DFT results

We ran transition-state theory on rev-vdW-DF2//r2SCAN+rVV10 on the reaction [C8H10O2Si]H* + RuO4 → [C8H10O2Si]ORuO2(OH)* at a full inhibitor layer of trimethoxy(phenyl)silane (bound by SiPh(OMe)3 + H* → SiC8H11O2* + CH4O; 2.1 per nm²), less one molecule per cell, on amorphous SiO2 with 4.1 OH per nm² (1.45 nm² cell, gas at 10 Pa) (remark: not checked against measurements; a lower path may exist; one patch of a glass that a learned potential made; the reference layer relaxed to a lower form; the slab has a lower form; with estimated vibrations) and found that its log10 of the net rate per site in s⁻¹, ignoring competing reactions (150 °C) is -6.0, its log10 of the net rate per site in s⁻¹, ignoring competing reactions (250 °C) is -4.8 and its log10 of the net rate per site in s⁻¹, ignoring competing reactions (350 °C) is -4.0.